FeCoPt2O6 (Cmmm) / r2SCAN / ΔH$_f$ -0.92 eV/atom
PtNi$_3$Ge$_4$ (Pm) / HSE06 / ΔH$_f$ -0.40 eV/atom
AlGaN$_2$ (P3m1) / rSCAN (remark: doubtful: it includes the strain energy of another functional's geometry) / ΔH$_f$ -1.19 eV/atom
TiTa (P4/nmm) / r2SCAN / ΔH$_f$ 0.09 eV/atom
ScIr$_2$Ga$_4$ (R-3m) / r2SCAN / ΔH$_f$ -0.68 eV/atom
La$_2$Y$_4$Li$_5$Ag (I4/mmm) / PBEsol / ΔH$_f$ 0.07 eV/atom
SrCa5Mg4 (P4/mmm) / r2SCAN+SOC (remark: doubtful: it includes the strain energy of another functional's geometry) / ΔH$_f$ -0.06 eV/atom
YLu$_2$Sc$_3$Pd$_6$ (Immm) / r2SCAN / ΔH$_f$ -0.92 eV/atom
Ag3CuIn3 (P63/mmc) / PBEsol / ΔH$_f$ 0.02 eV/atom
In2Ga6Se7S (Cm) / vdW-DF3-opt1 (remark: doubtful: it includes the strain energy of another functional's geometry) / ΔH$_f$ -0.54 eV/atom
Pd$_8$InSn$_2$ (Immm) / N12 (remark: doubtful: it includes the strain energy of another functional's geometry) / ΔH$_f$ -0.54 eV/atom
Tl$_2$MnBr$_6$ (Fm-3m) / GAM (remark: doubtful: it includes the strain energy of another functional's geometry) / ΔH$_f$ -0.74 eV/atom
InGa3P3Sb (Pm) / PBEsol / ΔH$_f$ -0.21 eV/atom
Lu6In2S11O (P1) / r2SCAN / ΔH$_f$ -1.98 eV/atom
GeSeTe (Pmm2), 2D form, 1 layer / r2SCAN+rVV10 (remark: doubtful: it includes the strain energy of another functional's geometry) / ΔH$_f$ 0.01 eV/atom
TiTa$_4$W$_5$ (P4/mmm) / HSE06 (remark: doubtful: it includes the strain energy of another functional's geometry) / ΔH$_f$ -0.03 eV/atom
Pt$_9$CuZn$_2$ (P4/mmm) / vdW-DF2 (remark: doubtful: it includes the strain energy of another functional's geometry) / ΔH$_f$ -0.07 eV/atom
Cu$_2$SnSeTe$_2$ (Cmc2$_1$) / PBEsol / ΔH$_f$ -0.13 eV/atom
Sr$_3$PtAlIn$_2$Sn$_2$ (Amm2) / TPSS (remark: doubtful: it includes the strain energy of another functional's geometry) / ΔH$_f$ -0.59 eV/atom
Mg$_8$Ru$_4$AlIn$_3$ (Imm2) / r2SCAN / ΔH$_f$ -0.12 eV/atom
Ti$_8$CoIr$_7$Rh$_8$ (P2) / PBEsol / ΔH$_f$ -0.68 eV/atom
TiRuFeAl (F-43m) / LDA (remark: doubtful: it includes the strain energy of another functional's geometry) / ΔH$_f$ -0.64 eV/atom
Rh$_6$CuNiAl$_4$ (I4/mmm) / r2SCAN / ΔH$_f$ -0.78 eV/atom
RuAl$_3$ (P4$_2$/mnm) / HSE06 (remark: doubtful: it includes the strain energy of another functional's geometry) / ΔH$_f$ -0.66 eV/atom
MgHgZn$_2$Se$_3$S (Cm) / HSE06 / ΔH$_f$ -0.87 eV/atom
Ag$_2$In$_2$Sn (P4/mbm) / r2SCAN / ΔH$_f$ 0.09 eV/atom
KHg$_2$AlS$_4$ (I222) / LDA (remark: doubtful: it includes the strain energy of another functional's geometry) / ΔH$_f$ -0.79 eV/atom
SnZn2Sb2 (I4cm) / r2SCAN / ΔH$_f$ 0.05 eV/atom
MgHg3Te4 (R3m) / PBEsol / ΔH$_f$ -0.31 eV/atom
LaPd$_2$Ga (R-3m) / HSE06 (remark: doubtful: it includes the strain energy of another functional's geometry) / ΔH$_f$ -0.99 eV/atom
Ga$_6$Sn (P4/nbm) / SCAN+rVV10 (remark: doubtful: it includes the strain energy of another functional's geometry) / ΔH$_f$ 0.09 eV/atom
scheelite LuNbO4 (I41/a) / MS1 (remark: doubtful: it includes the strain energy of another functional's geometry) / ΔH$_f$ -3.28 eV/atom